diamond-cubic Ge (space group Fd-3m), C on Ge's site next to interstitial H, at the measured lattice, charge 0, spin 1/2, about C3v symmetry, nucleus: Ge with 4 Ge at 2.44 to 2.45 Å, 7.74 Å from the atom with the most spin, mean of 3 alike; r2SCAN on HSE06 geometries (remark: the isotropic part lacks core polarization); a_iso(⁷³Ge): -4.47 MHz; ⁷³Ge anisotropic hf coupling A_aniso (A∥ = A_iso + 2A_aniso): -0.46 MHz